Calculated properties

With HSE06-D3(BJ)//r2SCAN+rVV10, we obtain for the reaction O-GaCl2* + Sb(SiMe3)3 → O-GaCl(Sb(SiMe3)2)* + SiMe3Cl (ligand swap with a co-reactant; following O-H* + GaCl3 → O-GaCl2* + HCl; the grafted Ga is bonded to one O and one OH of the surface) on hydroxylated α-cristobalite SiO₂(101) with 4.9 single silanols per nm² (1.63 nm² surface cell) (remark: not checked against measurements) an activation barrier (from the adsorbed state) of 1.39 eV, a transition-state energy (relative to the separated reactants) of -0.31 eV and a reverse barrier (from the adsorbed products) of 1.08 eV.